Computed values

According to HSE06, an N vacancy near the Si3N4/polar-Al0.25Ga0.75N interfaces (1.4 Å into amorphous Si3N4 from interface 2 (N face, (000-1), of Al0.25Ga0.75N), site bonded to 3 Si) (remark: one site in one model) has a net spin moment (charge state -1) of 0.00 μB and a shortest distance across the vacancy, Si-Si (charge state -1) of 2.38 Å. According to ωB97M-V//ωB97X-D3(BJ), the gas-phase dissociation Mo(NtBu)2(NMe2)2⁻ → Mo(NtBu)2(NMe2)⁻ + NMe2 (remark: not checked against measurements) has a dissociation energy at 0 K of 2.39 eV. At the PBEsol on r2SCAN+rVV10 geometries level, a short-circuited metal-ferroelectric-metal capacitor of P4mm PbZr0.5Ti0.5O3(001) with SrO-terminated SrIrO3(001) as the metal (17 cation planes thick, ending in (Zr,Ti)O2, ordered alloy, cubic perovskite SrIrO3 strained to fit the film, abrupt single-domain model) (remark: not checked against measurements; sensitive to spin; a band edge is near the Fermi level in r2SCAN+rVV10, so carriers may spill into the film) shows an out-of-plane electric field in the film (negative if it opposes the polarization) of -5.7 MV/cm. At the r2SCAN+rVV10 level, a metal-ferroelectric-metal stack of (001)-oriented P4mm BaTiO3 and Cr(001) electrodes at zero bias (monodomain ferroelectric of 17 cation planes with TiO2 terminations, bcc chromium epitaxially strained to it, atomically sharp interfaces) (remark: not checked against measurements) shows a lower principal strain of the electrode to fit the film (positive if tensile) of -0.6 % and a higher principal strain of the electrode to fit the film (positive if tensile) of -0.6 %. At the r2SCAN-D4//ωB97X-D3(BJ) level, gaseous PBr2 (name: phosphorus dibromide) (remark: not checked against measurements) shows a vertical ionization energy of 8.55 eV, an adiabatic ionization energy of 8.47 eV, a vertical electron affinity of 1.40 eV, an adiabatic electron affinity of 1.62 eV and an anion vertical detachment energy of 1.72 eV. At the B2GP-PLYP-D3(BJ)//ωB97X-D3(BJ) level, the gas-phase dissociative ionization e⁻ + HfCp → Hf⁺ + Cp + 2 e⁻ (remark: not checked against measurements; spin-contaminated; an atom's spin-orbit lowering may be too small) shows a thermochemical threshold energy at 0 K of 10.81 eV. At the rev-vdW-DF2 level, BHCl2(ads) → BHCl(ads) + Cl(ads) on the Mo(110) surface (remark: this method missed its lab check) shows an activation barrier from the adsorbed reactant of 0.04 eV and an energy of the transition state relative to the gas-phase reactant of -2.36 eV. According to scalar-relativistic LDA, the isolated neutral Kr–Kr diatomic system (lowest electronic state found, relative to the separated-atom limit) (remark: the same calculation in r2SCAN missed its lab check on noble gases' repulsion below 80 eV) has an interaction energy (3.5 Å apart) of -0.029 eV and an interaction energy (3.75 Å apart) of -0.035 eV. According to PBEsol, Al-doped rutile TiO2 with 2 Al replacing Ti and 2 interstitial Li per 8 formula units (lowest-energy config. found, stress = 0, SG C2, ideal rutile axes, a ≤ b) (remark: the same calculation in r2SCAN+rVV10 missed its lab check; undoped rutile TiO2 comes out much too soft) has a soft-mode frequency along a of 195 cm-1, a soft-mode frequency along b of 195 cm-1, a soft-mode frequency along c of 162 cm-1, a soft-mode share of the ionic permittivity along a of 0.42, a soft-mode share of the ionic permittivity along b of 0.38 and a soft-mode share of the ionic permittivity along c of 0.25. According to r2SCAN+rVV10, the reaction O-[C4H12NSi]* + MoCl5 → O-MoCl4* + [C4H12NSi]Cl* at a full inhibitor layer of bis(dimethylamino)dimethylsilane (bound by SiMe2(NMe2)2 + H* → SiC4H12N* + C2H7N; 2.0 per nm²) on amorphous TiO2 with 4.1×10¹⁴ OH/cm² (surface cell area 1.46 nm²) (remark: not checked against measurements; one patch of a glass that a learned potential made; the adsorbed precursor is ionized, so this holds only at about one per cell) has an activation barrier (from the adsorbed state) of 0.98 eV. According to PBEsol on HSE06 geometries, iron on the silicon site in 4H-SiC (4H polytype, charge +1, spin 3/2, on the hexagonal site of Si, about C3v symmetry, nucleus: C with 4 Si at 1.88 to 1.89 Å, 4.74 Å from the atom with the most spin, mean of 3 alike) (remark: the ground state is unsure; not a gapped ground state in this method) has an isotropic ¹³C hyperfine coupling a of 2.18 MHz, an axial ¹³C hyperfine coupling b (A∥ = a + 2b) of 0.69 MHz and a net spin on the atom (in its Voronoi cell) of 0.016 electrons. At the transition-state theory on ωB97M-V//PBE0-D3(BJ) level, the gas-phase reaction SiH3(hmds) → SiH2 + SiMe3(NHSiMe3) (hmds: bis(trimethylsilyl)amido) (remark: not checked against measurements) shows a log10 of the high-pressure rate constant in s⁻¹ (200 °C) of -19.5, a log10 of the high-pressure rate constant in s⁻¹ (300 °C) of -13.8 and a log10 of the high-pressure rate constant in s⁻¹ (400 °C) of -9.7. At the r2SCAN-D4//ωB97X-D3(BJ) level, the gas-phase dissociative ionization e⁻ + HfCl2(NMe2) → HfCl(NMe2)⁺ + Cl + 2 e⁻ (remark: not checked against measurements) shows a thermochemical threshold energy at 0 K of 11.83 eV. According to transition-state theory on r2SCAN+rVV10, the reaction Ru(dmbd)(CO)3 → Ru(dmbd)(CO)2* + CO* (Ru(dmbd)(CO)3 = tricarbonyl(2,3-dimethylbutadiene)ruthenium) at a full inhibitor layer of trimethoxy(propyl)silane (bound by Si(nPr)(OMe)3 → SiC6H15O3* + ½ H2; 1.9 per nm²), less one molecule per cell, on clean Ru(0001) surface (1.57 nm² slab cell, gas phase at 10 Pa) (remark: not checked against measurements; from a constrained structure, not a true saddle; with estimated vibrations) has a log10 of the reverse rate constant in s⁻¹ (250 °C) of 10.9 and a log10 of the reaction probability per collision (250 °C) of 0.0. At the r²SCAN level, Te on Si's site next to interstitial C in diamond cubic Si (Fd-3m) (charge +2, C1 symmetry, local vibrational mode: the 5th highest of 5, mostly of atoms other than the defect's C) shows a harmonic wavenumber of 529 cm-1 and a harmonic wavenumber (¹³C in place of ¹²C at the defect's C) of 529 cm-1. According to r²SCAN, a suspended (100)-oriented film, 0.44 nm in thickness, of CoSi (P213) (8 layers of atoms, each face ending in cobalt and silicon, cut 1.32 Å above the Co/Si layer beneath) (remark: this method missed its lab check on elements' work functions; magnetic here, unlike the bulk, perhaps spuriously) has a work function of 4.77 eV.